Calculated properties

r2SCAN+D3(BJ) run on Bi4Sb2SeTe8 [P3m1], neutral Se-on-Te antisite (site 6 of 8), 45-atom cell finished: calculated max. energy gap near EF = 0.498 eV, calculated E_LUMO − E_HOMO = 0.498 eV